Simulation summary

Calculations on antipolar orthorhombic (Pbca) Hf0.5Zr0.5O2 with S on 3.12% of the anion sites (stress-free, one quasi-random Hf16Zr16O62S2 cell) with DFT-r2SCAN (remark: not checked against measurements) yield a shortest pseudocubic lattice parameter of 5.054 Å, an intermediate pseudocubic lattice parameter of 5.105 Å and a longest pseudocubic lattice parameter of 5.291 Å. With detailed balance with unit sticking on r2SCAN+rVV10//rev-vdW-DF2, we obtain for the MoOF/Mo(110) adsorption system (remark: the same calculation in rev-vdW-DF2 missed its lab check on binding energies) a log10(k_des/s⁻¹) at 200 °C of -40.3, a log10(k_des/s⁻¹) at 300 °C of -30.1 and a log10(k_des/s⁻¹) at 400 °C of -23.0. With HSE06-D3(BJ)//r2SCAN+rVV10, we obtain for the reaction C3H9OSi* + H* → C3H10OSi at a full inhibitor layer of (dimethylamino)trimethylsilane (bound by SiMe3(NMe2) + H* → SiC3H9* + C2H7N; 2.7 per nm²) on amorphous Al2O3 with 7.2 OH per nm² (1.11 nm² cell) (remark: r2SCAN+rVV10 missed its lab check on layers' densities and losses; one patch of a glass that a learned potential made; the slab has a lower form) an energy barrier to reaction of 0.61 eV, a reaction energy ΔE, products in the adsorbed state of 0.45 eV, an energy change of reaction, with the gaseous product released from the surface of 1.65 eV and a ΔE_des (gaseous product) of 1.20 eV. With optB88-vdW//rev-vdW-DF2, we obtain for the reaction Ru(chd)(CO)3* → Ru(CO)3* + chd* on Ru(0001) precovered with 5.0 O per nm² (1.59 nm² cell, chd: 1,3-cyclohexadiene) (remark: the same calculation in rev-vdW-DF2 missed its lab check on clean surfaces' barriers; the path may rise further; any barrier to entering the layer is left out; only an estimate, as no saddle converged) an E_TS relative to the gas-phase reactant of -0.02 eV. With PBEsol ΔSCF on r2SCAN geometries, we obtain for the complex formed by substitutional carbon on the sulfur site and substitutional nitrogen on the sulfur site in 2H-MoS2 (2H polytype, at the measured lattice, charge -1, atom: N with 1 C at 1.58 Å and 3 Mo at 2.04 Å, part of the defect) (remark: such values missed their lab check) a N 1s binding energy minus that of nitrogen substituting for sulfur in charge state -1 of 1.21 eV. With DFT-HSE06, we obtain for substitutional lithium on the gallium site in wurtzite GaN (No. 186) (charge 0, spin 1, about Cs symmetry, nucleus: Ga with 4 N at 1.89 to 1.97 Å, 3.86 Å from the atom with the most spin, mean of 2 alike) (remark: the isotropic part lacks core polarization) a gallium-69 contact hyperfine constant of -5.36 MHz and a Ga-69 dipolar hyperfine constant A_dip (A∥ = A_iso + 2A_dip) of 0.21 MHz. Calculations on the gas-phase ligand exchange MoBr4 + AlH3 → MoHBr3 + AlH2Br with ωB97M-V//ωB97X-D3(BJ) (remark: not checked against measurements) yield an enthalpy of reaction at 298 K of -51.5 kJ mol⁻¹, a free enthalpy of reaction Δ_rG at 100 °C and 1 bar of -64.6 kJ mol⁻¹, a free enthalpy of reaction Δ_rG at 200 °C and 1 bar of -68.8 kJ mol⁻¹, a free enthalpy of reaction Δ_rG at 300 °C and 1 bar of -73.2 kJ mol⁻¹ and a free enthalpy of reaction Δ_rG at 400 °C and 1 bar of -77.7 kJ mol⁻¹. Calculations on a (001)-stacked superlattice of perovskite-structured SrTiO3 and CaZrO3 (1 and 1 cation planes in turn, stress-free, space group Pc, pseudocubic axes a ≤ b) with DFT (LDA) (remark: the same calculation in PBEsol on the r2SCAN+rVV10 structure missed its lab check) yield an optical dielectric constant ε_opt (E ∥ a) of 5.21, an electronic dielectric constant ε_∞ along b of 5.21 and an ε_∞ along c of 5.22. With B3LYP-D4/C-PCM, we obtain for the third intermediate in the aqueous cleavage of the Si-N bond of Si(NH2)F2-NH2 (a cluster model of silicon nitride) by H3PO4 (3 further explicit waters, etchant at 1 mol/L, associative path; at this point: adduct) a Si–N distance to the leaving group of 1.961 Å, a Si–O bond distance (new bond) of 1.687 Å and an angle between the newly bound group and the leaving group at the reaction center of 89 °. Calculations on the reaction 20 Mo(s) + Mo(CH2CHCH2)Cp(CO)2(g) → 10 Mo2C(s) + MoO2(s) + 5 H2(g) with optB88-vdW//rev-vdW-DF2 (remark: this method missed its lab check, putting depositions too far uphill) yield a ZPE-uncorrected reaction energy (electronic energies only) of -8.87 eV, a reaction Gibbs energy at 200 °C with all gaseous species at partial pressures of 1 bar of -11.89 eV, a reaction Gibbs energy at 300 °C with all gaseous species at partial pressures of 1 bar of -12.24 eV and a reaction Gibbs energy at 400 °C with all gaseous species at partial pressures of 1 bar of -12.62 eV. Calculations on the reaction N-H* + MoO2Cl2 → N-MoO2Cl* + HCl at a full inhibitor layer of dichlorodimethylsilane (bound by SiMe2Cl2 + H* → SiC2H6Cl* + HCl; 2.6 per nm²), less one molecule per cell, on amorphous Si3N4 with 4.3 NH2 and 4.3 NH per nm² (1.16 nm² cell) with optB88-vdW//r2SCAN+rVV10 (remark: not checked against measurements; its edge-sharing tetrahedra may be unusually reactive; one patch of a glass that a learned potential made; the slab has a lower form) yield a reaction energy including product desorption, relative to the separated reactants of 0.14 eV. With optB88-vdW//rev-vdW-DF2, we obtain for SiCl3OCH(CH3)2* dissociation into SiCl2OCH(CH3)2* and Cl* on the Si-terminated C49-TiSi2(021) surface (a < c < b) (remark: not checked against measurements) a ΔE of reaction with adsorbates at infinite separation of -1.09 eV. Calculations on Ta on Ti's site in rock-salt TiN (Fm-3m) with DFT-r2SCAN (remark: not checked against measurements) yield a defect relaxation volume of 2.7 Å3, a slope of the defect formation energy versus biaxial strain in the (001) plane (tensile positive) of -79 meV/% and a dE_f/dε (uniaxial stress ∥ [100], tensile ε > 0) of -32 meV/%. Calculations on Si in place of Hf at the 180° domain wall on (010) in polar orthorhombic (Pca21) Hf0.5Zr0.5O2 (with the tetragonal pattern reversed and the polar layers in register, which is locally Pbca, cations ordered in planes that alternate along c, charge 0, defect at (0, 0, 0) of the non-polar parent's cell, one defect per 53 Å² of wall) with PBEsol on r2SCAN+rVV10 geometries (remark: not checked against measurements) yield a binding energy between defect and domain wall, E_b > 0 for attraction of 0.012 eV and an absolute domain-to-domain energy difference of the defect of 0.001 eV. Calculations on an isolated 2.29 nm thick (110) slab of Rh (No. 225) (17 monolayers, 300 K, transport along [1-10]) with DFT-r2SCAN (remark: not checked against measurements; magnetic here, unlike the bulk, perhaps spuriously; functionals differ widely on its moments) yield a ballistic conductance per unit width of 52.1 G₀/nm, a ballistic conductance per unit cross-sectional area of 1.76 ×10¹⁵ S/m², a Sharvin conductance per unit area relative to the bulk value of 0.762, a CRTA conductivity divided by the bulk value at identical τ of 0.631 and a majority-spin fraction of the ballistic conductance of 57 %. With HISS + one-dimensional multiphonon theory with HSE06 coupling, we obtain for the complex formed by substitutional boron on the silicon site and an oxygen vacancy in α-quartz SiO2 (No. 154) (N↑ − N↓ equivalent to 1 μB at q = 0 and 0 μB at q = -1) (remark: the pair isn't bound at some charges; one vibration describes it poorly; other routes probably dominate; such values missed their lab check badly, and real capture can be far faster) a σ_p (direct multiphonon, 300 K, q = -1) of 1.8e-24 cm².